Crystal & System & Functional & Remark & log10 uptake-rate ratio, Ru(0001) over SiO$_2$, at 150 °C (lower bound) & log10 uptake-rate ratio, Ru(0001) over SiO$_2$, at 250 °C (lower bound) & log10 uptake-rate ratio, Ru(0001) over SiO$_2$, at 350 °C (lower bound) & Upper bound on log10 of the uptake-rate ratio, Ru(0001) to SiO$_2$, at 150 °C & Upper bound on log10 of the uptake-rate ratio, Ru(0001) to SiO$_2$, at 250 °C & Upper bound on log10 of the uptake-rate ratio, Ru(0001) to SiO$_2$, at 350 °C \\
\hline
bare Ru(0001) versus amorphous SiO2 with 4.1 OH per nm² & initial uptake of (1-ethyl-1,4-cyclohexadiene)(ethylbenzene)ruthenium after the inhibitor 3-hexyne (100 Pa; a layer with a one-molecule gap in each cell wherever it stays), precursor at 10 Pa & transition-state theory on r2SCAN+rVV10 (no better than guessing on published processes) & this method missed its lab check on sticking probabilities; first steps on ideal surfaces, not a film's selectivity; one patch of a glass that a learned potential made; the limits are for a further step that takes 1 s or no time; the reference surface relaxed to a lower form; the slab has a lower form; this approach missed its lab check on selectivity; uptake on Ru(0001) is rough; uptake on SiO2 is rough & -50.3 & -41.3 & -34.6 & -46.0 & -34.1 & -27.0 \\